DFT results

When an H atom (of a hydroxyl; nearest O at 1.002 and 1.70 Å; its O has Ga at 1.90 Å (which has 4 O), Ga at 2.06 Å (5 O)) at an O vacancy holding two H (charge +2; as one H on metal and a hydroxyl; the missing O was bonded to 1 Ga and 2 Zn; nearest metals Ga at 2.1 Å, Zn at 2.2 Å, Zn at 2.5 Å, Zn at 3.3 Å and Ga at 3.9 Å) in reduced-density amorphous InGaZnO4 (ρ = 5.53 g cm⁻³) is calculated with HSE06 on r²SCAN geometries (remark: such values missed their lab check, which had only other elements; a learned potential made the glass), the ²H quadrupole coupling constant C_Q is 0.188 MHz and the electric field gradient asymmetry parameter is 0.08.

When the entrance-channel complex of the gas-phase SnCl2 + CH3OH → Sn(CH3O)Cl + HCl protolysis (singlet spin state) is calculated with PW6B95-D3(BJ)//ωB97X-D3(BJ) (remark: not checked against measurements), the relative enthalpy at 298 K (vs. separated reactants) is -67.9 kJ mol⁻¹.